Calculated properties

Formula, Symmetry, System, Functional, Result, experimental value
ScPt2Si2, No. 12, -, r2SCAN+SOC, DOS within ~0.2 eV of EF 0.311 states/eV per atom, -
ZrTa3Al2C2, No. 156, -, DFT-LDA, DOS within ~0.2 eV of EF 0.349 states/eV per atom, -
Au2AgZn, No. 166, -, BEEF-vdW, DOS within ~0.2 eV of EF 0.294 states/eV per atom; mean magnitude of the group velocity on the Fermi surface 11.02 10⁵ m/s, -
CrMnAl, I4mm, -, TM, DOS within ~0.2 eV of EF 0.520 states/eV per atom; mean magnitude of the group velocity on the Fermi surface 3.214 10⁵ m/s, -
CoPd3, Pm-3m, -, WC, DOS within ~0.2 eV of EF 1.647 states/eV per atom; spin polarization near the Fermi level -66.30 %; largest on-site spin moment 2.101 Bohr magnetons, "CoPd3 (phase not stated): ordered moment 2 μB (for Co, neutron diffraction)"
ordered Hf0.75Ti0.25C, No. 47, -, GGA-PBEsol, DOS within ~0.2 eV of EF 0.147 states/eV per atom; VRH shear modulus G 185.3 GPa; polycrystalline Young's modulus (Hill) 445.6 GPa; Poisson's ratio from the Hill-averaged bulk and shear moduli 0.203; longitudinal acoustic velocity (polycrystalline average) 6.656 km/s; polycrystalline transverse sound velocity 4.065 km/s, -
Au2Sn, No. 139, -, HSE, DOS within ~0.2 eV of EF 0.232 states/eV per atom, -
MoPtNi2, Pmm2, -, HSE, DOS within ~0.2 eV of EF 0.768 states/eV per atom; mean magnitude of the group velocity on the Fermi surface 3.477 10⁵ m/s, -
CoGaS, No. 31, -, r²SCAN, DOS within ~0.2 eV of EF 0.333 states/eV per atom, -
ordered Hf0.5Zr0.5Al2, No. 216, -, SCAN, DOS within ~0.2 eV of EF 0.323 states/eV per atom, -
Ti2SnS3Se3, No. 156, -, DFT-LDA, DOS within ~0.2 eV of EF 0.210 states/eV per atom, -
TaSi, No. 62, uniaxial strain ε = +1% along [001], GGA-PBEsol, DOS within ~0.2 eV of EF 0.521 states/eV per atom; strain energy per atom 1.527 meV atom⁻¹; stress along the uniaxial loading direction (positive for tension) 3.235 GPa, -
Zr4AsO2S, No. 187, -, GGA-PBEsol, DOS within ~0.2 eV of EF 0.691 states/eV per atom; VRH shear modulus G 59.48 GPa; polycrystalline Young's modulus (Hill) 159.5 GPa; elastic stiffness constant C11 209.6 GPa; elastic stiffness constant C12 118.3 GPa; elastic stiffness constant C13 154.5 GPa, -
ScZrZn, No. 129, lattice parameters set to ScZrAl values, HSE, DOS within ~0.2 eV of EF 0.603 states/eV per atom, -
Ba2Zn3, No. 164, -, HSE, DOS within ~0.2 eV of EF 0.632 states/eV per atom, -
ordered W0.5Mo0.5Pt, No. 123, lattice parameters set to WMoRh2 values, SCAN, DOS within ~0.2 eV of EF 0.845 states/eV per atom; mean magnitude of the group velocity on the Fermi surface 3.941 10⁵ m/s, -